Calculated properties

At the DFT-PBEsol level, silicon incorporated on the gallium sublattice (site 3 of 4) in Ga₄In₃P₅As₂ in #160 (1 out of 12) (remark: doubtful: it relaxed to a cell whose proportions differ from the given one's by over 8%) shows a substitutional energy of 1.2 eV.
At the DFT-PBEsol level, antimony incorporated on the copper sublattice (site 1 of 2) in kesterite SnZnCu₂Se₄ in #82 (1 out of 8) (remark: doubtful) shows a substitutional energy of 2.2 eV.
At the SCAN+rVV10 level, rubidium incorporated on the potassium sublattice in CdKCO₃F in #188 (1 out of 6) (remark: doubtful: it includes the strain energy of another functional's geometry) shows a substitutional energy of 0.0 eV.
At the DFT-HSE06 level, indium incorporated on the silver sublattice in Cu₄AgDy in #216 (1 out of 4) (remark: doubtful: it includes the strain energy of another functional's geometry) shows a substitutional energy of -5.7 eV.
At the DFT-PBEsol level, Pt substituting for Ti (site 2 of 3) in TiTaO4 in Cmm2 (1 in 6) (remark: doubtful) shows a substitutional energy of 6.1 eV.
According to SOGGA, vanadium incorporated on the titanium sublattice (site 2 of 3) in PdTi₅ in #65 (1 out of 20) (remark: doubtful: it includes the strain energy of another functional's geometry) has a substitutional energy of 0.2 eV.
According to DFT-PBEsol, palladium incorporated on the iridium sublattice in InIr₂Sc in #123 (1 out of 16) has a substitutional energy of -0.4 eV.
According to DFT-HSE06, germanium incorporated on the niobium sublattice in ferroelectric NbLiO₃ (1 out of 8) (remark: doubtful: it includes the strain energy of another functional's geometry) has a substitutional energy of 7.3 eV.
According to SevenNet-l3i5 (machine-learned potential), lead incorporated on the silicon sublattice in 1T-SiTe₂ (1 out of 9) (remark: doubtful: it includes the strain energy of another functional's geometry) has a substitutional energy of 0.0 eV.
According to vdW-DF3-opt1, phosphorus incorporated on the arsenic sublattice in Sr₅As₃H in #193 (1 out of 12) (remark: doubtful: it includes the strain energy of another functional's geometry) has a substitutional energy of 0.1 eV.
According to DFT-HSE06, antimony incorporated on the phosphorus sublattice in RhTaP in #62 (1 out of 8) has a substitutional energy of 2.3 eV.
According to DFT-PBEsol, iridium incorporated on the aluminum sublattice in AlCr₂C MAX phase (1 out of 8) (remark: doubtful: the cells may be in different spin or electronic states, so their differences needn't come from the stated change) has a substitutional energy of 0.2 eV.
At the r2SCAN+D4 level, nitrogen incorporated on the oxygen sublattice in AgRbO₂ in #47 (1 out of 16) shows a substitutional energy of 3.6 eV.
At the DFT-PBEsol level, manganese incorporated on the magnesium sublattice in beta-NaFeO2-type MgSiN₂ (1 out of 8) shows a substitutional energy of 2.2 eV.
At the DFT-HSE06 level, iodine incorporated on the chlorine sublattice (12-fold site) in SrBa₂Cl₆ in #189 (1 out of 36) shows a substitutional energy of 1.6 eV.
At the DFT-PBEsol level, V substituting for Ta (14-fold site) in Ta6MnAl6 in R-3m (1 in 24) (remark: not the ground state) shows a substitutional energy of 0.1 eV.
According to DFT-HSE06, Fe substituting for Si in Co2HfSi2 in I4/mmm (1 in 10) (remark: doubtful: it includes the strain energy of another functional's geometry) has a substitutional energy of 4.2 eV.
At the DFT-r2SCAN level, cobalt incorporated on the sulfur sublattice in GaS in #166 (1 out of 14) (remark: doubtful: it includes the strain energy of another functional's geometry) shows a substitutional energy of 4.6 eV.
At the PET-OMat-S (machine-learned potential) level, zirconium incorporated on the tungsten sublattice (next to 9 Al and 3 Cu) in Al₈CuAgW₂ in #149 (1 out of 6) shows a substitutional energy of -0.4 eV.
According to r2SCAN+SOC, palladium incorporated on the platinum sublattice in AlGaPt₂Sr in #119 (1 out of 10) (remark: doubtful: it includes the strain energy of another functional's geometry) has a substitutional energy of 0.6 eV.
According to DFT-HSE06, lead incorporated on the magnesium sublattice in Rh₂Mg₂Sr in #139 (1 out of 10) has a substitutional energy of -0.5 eV.
According to DFT-HSE06, carbon incorporated on the zinc sublattice in wurtzite ZnS in #186 (1 out of 24) (remark: doubtful: it includes the strain energy of another functional's geometry) has a substitutional energy of 6.9 eV.
According to DFT-PBEsol, copper incorporated on the magnesium sublattice (site 3 of 4) in NiMg₇O₈ in #123 (1 out of 28) (remark: doubtful) has a substitutional energy of 4.6 eV.
At the DFT-r2SCAN level, bromine incorporated on the tellurium sublattice in Cd₄S₃Te in #8 (1 out of 4) shows a substitutional energy of 0.2 eV.